With PBEsol ΔSCF on r2SCAN+rVV10 geometries, we obtain for a surface Ga atom (bonded to 3 O, and to N of the adsorbate; 1.0 Å below the adsorbate-free surface's top heavy atom) beside the adsorbed product of the step O-Ta(NMe2)4* + H2O → O-Ta(NMe2)3(OH)* + HNMe2 (earlier: Ta(NMe2)5 binds at O-H and loses NMe2 as HNMe2) on amorphous InGaZnO4 with 6.9 OH per nm² (coverage 0.86 per nm²) (remark: its lab check passed, but had no case like this; one small patch, and a learned potential made the glass; the surface is metastable, as it has a lower form; its calibration, in a metal, may not carry over; the product may have lower forms) a binding energy E_b of the gallium 2p3/2 level with respect to the vacuum level of the surface without adsorbates (calibrated to one measured line) of 1121.70 eV.
With r2SCAN ΔSCF on r2SCAN+rVV10 geometries, we obtain for a surface Ga atom (bonded to 5 O; 1.7 Å below the adsorbate-free surface's top heavy atom) beside reacted AlMe3 (split into C2H6Al (on Ga and O) and CH3 (on Ga)) on bare β-Ga2O3 (010) surface (coverage = 0.73/nm2) (remark: its lab check passed, but had no case like this; the surface is metastable, as it has a lower form; its calibration, in a metal, may not carry over; other products may be lower) a binding energy E_b of the gallium 2p3/2 level with respect to the vacuum level of the surface without adsorbates (calibrated to one measured line) of 1123.56 eV.
With r2SCAN ΔSCF on r2SCAN+rVV10 geometries, we obtain for a surface Ga atom (bonded to 3 N, and to Cl of the adsorbate; 0.2 Å below the adsorbate-free surface's top heavy atom; one of 3 alike) beside reacted Si2Cl6 (split into Cl4Si2 (on Ga and N) and 2 × Cl (on Ga)) on clean GaN(10-10) (coverage = 1.01/nm2) (remark: its lab check passed, but had no case like this; its calibration, in a metal, may not carry over; other products may be lower) a binding energy E_b of the gallium 2p3/2 level with respect to the vacuum level of the surface without adsorbates (calibrated to one measured line) of 1122.02 eV.